First-principles data

Calculations on a Ge atom (in Cl2Ge; bonded to 2 Cl, and to Ge of the surface) of reacted GeCl4 (split into Cl2Ge (on Ge) and 2 × Cl (on Ge)) on clean Ge(100)-p(2×2) surface with asymmetric dimers (coverage 0.78 per nm²) with r2SCAN on r2SCAN+rVV10 geometries (remark: other products may be lower; less sure, as electrons probably drifted into a level that the hole pulls down) yield a Bader charge of Ge with the core hole (hole charge included) of 0.78 e and a Bader electrons gained by the adsorbate upon core-hole creation (overestimates the charge transfer) of 0.69.